First-principles data

crystal	symmetry	system	functional	remark	result
InGaZnO4	R3m	Pb dopant on an In site (PbIn), 1/4 substitution	SevenNet-l3i5 (machine-learned potential)	-	ΔE_sub 2.21 eV
BaPt2Al2	P4/nmm	(100) surface, 6.6 Å film	rev-vdW-DF2	doubtful: it includes the strain energy of another functional's geometry	specific surface energy 0.99 J/m2
GeAl2O4	Ama2	neutral Ge monovacancy (VGe), 42-atom host supercell	HSE06	-	computed widest DOS gap near the Fermi level E_F 3.651 eV; computed energy of the lowest unoccupied state relative to the highest occupied state 1.806 eV; total spin magnetic moment of the cell 0.000 μ_B; maximum atom-resolved spin moment 0.178 μ_B
CrHfAs2	P-3m1	Mo dopant on a Hf site (MoHf), 1/8 substitution	PBEsol	-	density of states within about 0.4 eV of the Fermi energy 0.488 states/eV per atom; total spin magnetic moment of the cell 0.000 μ_B; maximum atom-resolved spin moment 2.540 μ_B
Y2CF2	P-3m1	(11-20)-oriented surface, t_film = 7.3 Å	HSE06	-	computed electronic band gap 1.82 eV
In2GaAl2N5	I-4m2	-	DD-RSH-CAM	-	computed widest DOS gap near the Fermi level E_F 2.415 eV; computed energy of the lowest unoccupied state relative to the highest occupied state 2.415 eV
Ti2C	I41/amd	Cu dopant on a Ti site (CuTi), 1/16 substitution	PBEsol	-	a 6.021 Å; c 8.490 Å; mean distance between the dopant and its 3 nearest neighbours 2.089 Å; relative change in volume per atom -1.478 %
Sb4As2Te3Se	Cm	-	r²SCAN+D3(BJ)	-	ρ_calc 6.199 g/cm³; avg. NN distance r_NN 2.689 Å; a 11.66 Å; cell parameter along the b axis 4.136 Å; c 13.39 Å; conventional unit-cell parameter β 114.3 deg
CaB4	Pnma	-	r²SCAN	-	ρ_calc 2.804 g/cm³; avg. NN distance r_NN 1.896 Å; a 5.487 Å; cell parameter along the b axis 4.384 Å; c 8.206 Å; mean separation ⟨d⟩ between calcium and its 11 closest neighbors 2.742 Å
InSn3Se4	P4/mmm	(110)-oriented surface, t_film = 8.9 Å	HSE03	-	computed electronic band gap 0.00 eV
Sc4InC2S	P-6m2	(11-20)-oriented surface, t_film = 6.7 Å	PBEsol	-	specific surface energy 1.57 J/m2
LuTaO4	P21/c	neutral Lu monovacancy (VLu), 48-atom host supercell	PBEsol	-	total spin magnetic moment of the cell 3 μ_B; maximum atom-resolved spin moment 0.515 μ_B
Al8C3N4	R-3m	Br dopant on a N site (BrN) (site 2 of 2), 8.33% Br-doped	r²SCAN	-	density of states within about 0.4 eV of the Fermi energy 0.064 states/eV per atom
CaRu2O6	P-31m	-	SCAN+rVV10	doubtful: it includes the strain energy of another functional's geometry	enthalpy of formation -1.66 eV per atom
CsRbNp2Cu2S6	Amm2	-	MACE-MPA-0 (machine-learned potential)	-	enthalpy of formation -1.19 eV per atom
ordered SnS1.75Te0.25	Pm	In dopant on a Sn site (InSn) (site 2 of 4), 25% In-doped	LDA	doubtful: the average over energy may be far from the value at the Fermi level itself, and can even change the other way	density of states within about 0.4 eV of the Fermi energy 0.260 states/eV per atom